Simulation summary

Compound, Case, Functional, Remark, Average majority-spin V d-level energy in the conduction band above the valence-band edge [eV], "Minimum energy of the spin-majority V d level in the CB, measured from the valence band maximum [eV]", "E_top(majority-spin V d, CB) − E_VBM [eV]", Fractional occupation of the majority-spin V d level in the CB [%], V weight of the majority-spin V d level in the conduction band [%]
"3C-SiC:V (F-43m, 1.56% of Si sites, [V] = 7.6×10²⁰ cm⁻³)", "neutral dopants in a periodic supercell, lattice constants fixed at the undoped r2SCAN values, -42m site symmetry, without SOC", LAK on r2SCAN geometries, "not checked against measurements; another form is close in energy, and other methods may prefer it", 3.16, 2.52, 3.93, 0.0, 44